Calculated properties

| crystal | system | method | remark | alloy formation energy referenced to the corresponding ZnSnBr6 and ZnSnI6 sheets [meV atom⁻¹] |
|---|---|---|---|---|
| ZnSnI2Br4 | sheet | rSCAN | doubtful: it includes the strain energy of another functional's geometry | 4.420 |